## ordered Ge2Sb2S2.5Te2.5 (space group P1), chlorine-for-sulfur substitution (ClS) (site 4 of 5), 1 of 10 replaced
DFT-LDA results
remark: doubtful: it includes the strain energy of another functional's geometry
substitutional energy: -0.13 eV